formula, symmetry, case, observed, functional, remark, result
Mg4IrPdIn2 intermetallic, "P-6m2, no. 187", -, -, r2SCAN, -, density of states within about 0.2 eV of the Fermi level 0.486 states/eV per atom; shear modulus (Hill average) 29.29 GPa; Young's modulus (Hill average) 78.72 GPa; elastic constant C11 150.6 GPa; elastic constant C12 96.55 GPa; elastic constant C13 41.07 GPa
BaVO2H, "P4/mmm, no. 123", -, -, sX-LDA, -, largest spin moment on one atom 1.903 μB
CsCaSbCl6, "P312, no. 149", +1% biaxial strain in the (0001) plane, -, PBEsol, -, volume 35.6 Å³/atom
Ir8Ge (iridium germanide), "I4/mmm, no. 139", -, -, LDA, doubtful: it includes the strain energy of another functional's geometry, formation energy 0.09 eV/atom
Rb2O8IBr, "I-4m2, no. 119", at 10 GPa, -, HSE06, -, volume 15.5 Å³/atom
Mn2GeCl6, "C2/m, no. 12", spins up-up-down-down, -, HSE06, -, largest spin moment on one atom 4.502 μB
Nb2Ni intermetallic, "Cmmm, no. 65", Amm2 order, -, r2SCAN+rVV10, -, volume 15.3 Å³/atom
C2H2BClF3N, P-1, at 1.5 GPa, -, rVV10, without LO-TO splitting, highest zone-center phonon 3078 cm-1
Sc2RhCu, Fm-3m, -, -, r2SCAN+SOC, -, theoretical band gap 0.00 eV
FeCo4Cu3, Pmmm, +1% biaxial strain in the (100) plane, -, PBEsol+DMFT, -, theoretical band gap 0.00 eV
CsGeBiI6, "P312, no. 149", -, -, r2SCAN, -, volume 51.5 Å³/atom
CsCuF6 (cesium copper fluoride), "R-3, no. 148", on the lattice of CsAuF6, -, HSE06, doubtful, electron effective mass 3.78 m_e
CdZnGeSe4, I-4, -, -, TPSS, -, electron effective mass 0.14 m_e
BaSnO3 (barium tin oxide), "R-3, no. 148", at 10 GPa, "BaSnO3 (cubic, Pm-3m) at ambient pressure: density 7.23 g/cm³ (calculated from lattice constant)", HSE06, -, lattice constant a 5.585 Å; lattice constant c 16.45 Å; density 6.816 g/cm³; mean distance to the nearest neighbour 2.130 Å
C6H6ClNO, "P21, no. 4", -, -, rVV10, -, density 1.582 g/cm³; mean distance to the nearest neighbour 1.178 Å; lattice constant a 3.823 Å; lattice constant b 8.768 Å; lattice constant c 8.999 Å; β of the conventional cell 92.12 °
Zr2PtNiSi2 (zirconium platinum nickel silicide), "R3m, no. 160", -, -, LDA, -, theoretical band gap 0.94 eV